Computed values

Crystal; Case; Method; Remark; Lowest-energy charge state throughout the monolayer WS2 gap [e]
V_S–O pair near the amorphous HfO2/1L WS2 heterointerface; z = 1.5 Å into the WS2 monolayer, with z = 0 at interface 1; r2SCAN+rVV10; "one site in one model; shallow levels aren't counted"; 0.00